First-principles data

According to r2SCAN with HSE06 band edges, O-site Cl (Cl$_{\mathrm{O}}$) in Sr$_4$O$_4$Se$_3$ [Pm, #6] (crystallographic site 1b, atomic coordinates (0.67, 0.5, 0.33)) has an unpaired-spin count for q = +1 of 0.00, an unpaired-spin count for q = 0 of 1 and an unpaired-spin count for q = -1 of 0.00.
At the HSE06 level, Sb-site Sn (Sn$_{\mathrm{Sb}}$) in half-Heusler NiScSb shows a (0/-1) acceptor level above the valence band of 0.02 eV and a (0/-1) acceptor level below the conduction band of 0.37 eV.
At the r2SCAN with HSE06 band edges level, Mg vacancy in CaMg2As2 [P-3m1] (in the growth that favours it most) shows a formation energy with the Fermi level at midgap of 0.75 eV.
At the r2SCAN with HSE06 band edges level, Ga-site Cr (Cr$_{\mathrm{Ga}}$) in CuAu-type GaInP$_2$ shows a (+1/0) donor level above the valence band of 0.31 eV, a (+1/0) donor level below the conduction band of 1.44 eV, a (0/-1) acceptor level above the valence band of 0.96 eV and a (0/-1) acceptor level below the conduction band of 0.79 eV.
At the DD-RSH-CAM level, Nb on Hf's site in HfSnSi2O7 [C2] shows a (+1/0) donor level above the valence band of 2.16 eV, a (+1/0) donor level below the conduction band of 3.03 eV, a (0/-1) acceptor level above the valence band of 2.97 eV, a (0/-1) acceptor level below the conduction band of 2.21 eV, a (-1/-2) double acceptor level above the valence band of 4.02 eV and a (-1/-2) double acceptor level below the conduction band of 1.16 eV.
According to r2SCAN with HSE06 band edges, Zn vacancy in defect chalcopyrite ZnGa2S4 [I-4] (remark: further charges may be stable) has a zero-phonon transition energy for electron capture by the q = -1 defect of 2.12 eV, a lattice relaxation energy for electron capture by the -1 charge state of 0.31 eV, a mean phonon energy ħω for electron capture at q = -1 of 35 meV, a S (Huang–Rhys, lower bound) for e⁻ capture at q = -1 of 8.9, a classical barrier for electron capture by multiphonon emission at a center of charge -1 of 2.59 eV and a vertical emission energy for radiative electron capture by the -1 state of 1.80 eV.
According to r2SCAN, the (1 1 0) FeN surface [F$\bar{4}$3m, #216] (top layer FeN, then FeN) has a mean of the two principal surface stresses (tension positive) of 0.6 N/m.
At the r2SCAN with HSE06 band edges level, F-site O (O$_{\mathrm{F}}$) in YSrF$_5$ [C2/c, #15] (4e site (0, 0.88, 0.25)) shows an unpaired-spin count for q = +3 of 0.00, an unpaired-spin count for q = +2 of 1, an unpaired-spin count for q = +1 of 2, an unpaired-spin count for q = 0 of 1 and an unpaired-spin count for q = -1 of 0.00.
According to PBE0, F on O's site next to La on Hf's site in monoclinic HfO2 [P21/c] (remark: the host may rearrange around F_O–La_Hf(+2); the host may rearrange around La_Hf(+1)) has a pair binding energy for F$_{\mathrm{O}}^{•}$ + La$_{\mathrm{Hf}}^{•}$ -> (F$_{\mathrm{O}}$-La$_{\mathrm{Hf}}$)$^{••}$ (positive = bound) of 0.20 eV.
At the r2SCAN level, the (1 0 0) CsCl-type AuMg surface (top layer Mg, then Au) shows a workfunction of 3.26 eV.
According to r2SCAN+rVV10, RbTlZrS3 [P21/m] has a mean atomic volume of 26.5 Å³ per atom.
According to r2SCAN+U, a random alloy of Ni0.083Cu0.917Nb2O6 [Pbcn] has an alloy mixing energy E$_{mix}$ of -2.3 meV per atom, an interaction parameter of mixing Ω$_{mix}$ of -0.265 eV per shared site, a net spin magnetization of 0.12 Bohr magnetons per atom, a density of 5.59 g/cc and a (V − V$_{Vegard}$)/V$_{Vegard}$ of 0.6 %.
According to HSE06, the (1 1 0) GdLa$_{15}$O$_{24}$ surface [C2, #5] (top layer O, then LaO, from the bulk band edges) has an EA of 0.21 eV.
According to r2SCAN, the (1 0 1) SnZn$_2$SiAs$_4$ surface [I$\bar{4}$, #82] (top layer Zn, then As and, on the other side, top layer As, then Zn) has an average surface energy of the two slab faces of 0.86 J/m² and an azimuthally averaged mean surface stress (tensile > 0) of 1.1 N/m.
At the r2SCAN level, the (0001) NiAs-type BiPt surface (top layer Bi, then Pt) shows a workfunction of 4.06 eV.
At the r2SCAN with HSE06 band edges level, interstitial Ca (Ca$_{\mathrm{i}}$) in α-AlCaF$_5$ (remark: further charges may be stable) shows an unpaired-spin count for q = +2 of 0.00, an unpaired-spin count for q = +1 of 1 and an unpaired-spin count for q = 0 of 0.00.